DFT results

CO adsorbed on amorphous Si3N4 with 4.3 NH2 and 4.3 NH per nm², coverage 0.86 per nm², intact; ωB97M-V//r2SCAN+rVV10 (remark: not checked against measurements; one small patch, and a learned potential made the glass; the surface is metastable, as it has a lower form; at best metastable, as a reacted form is lower in r2SCAN+rVV10); Ead (negative values indicate attraction to the surface) -0.25 eV
CH2F2 adsorbed on fluorinated monoclinic HfO2(-111), with 18.3 F per nm², coverage 0.76 per nm², intact; rev-vdW-DF2//r2SCAN+rVV10 (remark: not checked against measurements; the surface is metastable, as it has a lower form); Ead (negative values indicate attraction to the surface) -0.33 eV
MoOCl4 adsorbed on Ru(0001) precovered with 1 ML H in fcc hollows, adsorbed without dissociation, 0.99/nm²; r2SCAN+rVV10 (remark: not checked against measurements); Ead (negative values indicate attraction to the surface) -1.02 eV
NF3 adsorbed on bare Mo(110), coverage 0.89 per nm², intact; r2SCAN+rVV10 (remark: this method missed its lab check; at best metastable, as a reacted form is lower in r2SCAN+rVV10); Ead (negative values indicate attraction to the surface) -0.50 eV
SiHMe3 adsorbed on amorphous Al2O3 with 7.2 OH per nm², adsorbed without dissociation, 0.90/nm²; ωB97M-V//r2SCAN+rVV10 (remark: not checked against measurements; one small patch, and a learned potential made the glass; the surface is metastable, as it has a lower form); Ead (negative values indicate attraction to the surface) -0.65 eV
atomic F adsorbed on InP(100)-(2×2), ending in P dimers with one H each, coverage 0.72 per nm²; rev-vdW-DF2//r2SCAN+rVV10 (remark: not checked against measurements; a bond of the surface opens); Ead (negative values indicate attraction to the surface) -3.54 eV; adsorption energy E_ads, with ½ E(F2) as the adsorbate reference -2.36 eV
Hf(NEtMe)4 adsorbed on TiN(111), with a full layer of O in the places of the next N, and H on one O in three, adsorbed without dissociation, 0.62/nm²; vdW-DF2 (remark: not checked against measurements; an idealized termination; at best metastable, as a reacted form is lower in r2SCAN+rVV10); Ead (negative values indicate attraction to the surface) -0.92 eV
NH3 adsorbed on α-quartz SiO2(0001) with 9.7 F per nm², coverage 0.70 per nm², intact; RPBE-D3//r2SCAN+rVV10 (remark: not checked against measurements); Ead (negative values indicate attraction to the surface) -0.48 eV
EtCOOH adsorbed on bare Ir(111), adsorbed without dissociation, 0.98/nm²; rev-vdW-DF2 (remark: the same calculation in r2SCAN+rVV10 missed its lab check); Ead (negative values indicate attraction to the surface) -0.85 eV
CH2F2 on hydroxylated monoclinic ZrO2(-111) with 4.5 bridging OH per nm², adsorbed without dissociation, 0.75/nm²; RPBE-D3//r2SCAN+rVV10 (remark: not checked against measurements); Ead (negative values indicate attraction to the surface) -0.40 eV
2,2,6,6-tetramethyl-3,5-heptanedione (enol) adsorbed on Si(100)-(2×1), with one Cl on each dimer atom, coverage 0.42 per nm², intact; HSE06-D3//r2SCAN+rVV10 (remark: not checked against measurements); Ead (negative values indicate attraction to the surface) -0.56 eV
CH4 on Al/Rh-terminated RhAl(110); RPBE//rev-vdW-DF2 (remark: the same calculation in rev-vdW-DF2 missed its lab check); adsorption energy, with more negative values meaning stronger binding 0.07 eV
Mo(C6H6)2 adsorbed on the Si-terminated (10-11) surface of hexagonal MoSi2; optB88-vdW//rev-vdW-DF2 (remark: the same calculation in rev-vdW-DF2 missed its lab check); adsorption energy, with more negative values meaning stronger binding -1.36 eV; formation energy relative to Mo(s), CH4(g) and H2(g) 12.80 eV
CH4 adsorbed on fluorinated anatase TiO2(101), with 5.2 terminal F and 5.2 bridging F per nm², coverage 0.86 per nm², intact; RPBE-D3//r2SCAN+rVV10 (remark: not checked against measurements); Ead (negative values indicate attraction to the surface) -0.14 eV
CH4 on Ni/Si-terminated NiSi(111); RPBE//rev-vdW-DF2 (remark: the same calculation in rev-vdW-DF2 missed its lab check); adsorption energy, with more negative values meaning stronger binding 0.07 eV
CH3CN/Cu(111) adsorption system; r2SCAN+rVV10//rev-vdW-DF2 (remark: the same calculation in rev-vdW-DF2 missed its lab check); adsorption energy, with more negative values meaning stronger binding -0.65 eV; formation energy referenced to gas-phase CH4, NH3 and H2 3.18 eV
SiBr2I2 adsorbed on Si-terminated C54-TiSi2(111); r2SCAN+rVV10//rev-vdW-DF2 (remark: the same calculation in rev-vdW-DF2 missed its lab check); adsorption energy, with more negative values meaning stronger binding -0.64 eV; E_form using HBr, SiH4, HI and H2 gases as references -3.57 eV
CH3C(CH2)OH adsorbed on Si-terminated CoSi2(111); rev-vdW-DF2 (remark: this method missed its lab check); adsorption energy, with more negative values meaning stronger binding -0.81 eV; formation energy referenced to gas-phase CH4, H2O and H2 2.53 eV
EtCpH adsorbed on Al/Ni-terminated NiAl(110), EtCpH: 1-ethylcyclopentadiene; RPBE//rev-vdW-DF2 (remark: the same calculation in rev-vdW-DF2 missed its lab check); adsorption energy, with more negative values meaning stronger binding 0.47 eV; formation energy (reference species: CH4(g), H2(g)) 8.42 eV
SiCl3N(CH3)2 adsorbed on Si-terminated MnP-type RhSi(011) (axes b < a < c); rev-vdW-DF2 (remark: this method missed its lab check); adsorption energy, with more negative values meaning stronger binding -1.01 eV; formation energy with gas-phase CH4, NH3, SiH4, HCl and H2 molecules as reference -2.10 eV
SiH2I2 on fluorinated β-phase Ga2O3(010) with terminal and bridging F densities of 2.9 and 8.7 nm⁻², adsorbed without dissociation, 0.73/nm²; HSE06-D3//r2SCAN+rVV10 (remark: not checked against measurements; the surface is metastable, as it has a lower form; at best metastable, as a reacted form is lower in r2SCAN+rVV10); Ead (negative values indicate attraction to the surface) -1.17 eV
HfCp(NMe2)3 adsorbed on hydroxylated rutile SnO2(110), with 4.7 terminal OH and 4.7 bridging OH per nm², adsorbed without dissociation, 0.78/nm²; r2SCAN+rVV10 (remark: not checked against measurements; the gap nearly closes, so it's sensitive to the cell and method; depends on the slab's thickness; at best metastable, as a reacted form is lower in r2SCAN+rVV10); Ead (negative values indicate attraction to the surface) -0.95 eV
SiBr4 on Si0.5Ge0.5(100)-(2×1):H, one H on every dimer atom, adsorbed without dissociation, 0.82/nm²; RPBE-D3//r2SCAN+rVV10 (remark: not checked against measurements; one random arrangement of the alloy); Ead (negative values indicate attraction to the surface) -0.41 eV
Sn(NMe2)4 adsorbed on bare MgO(100), adsorbed without dissociation, 0.71/nm²; rev-vdW-DF2//r2SCAN+rVV10 (remark: not checked against measurements); Ead (negative values indicate attraction to the surface) -1.41 eV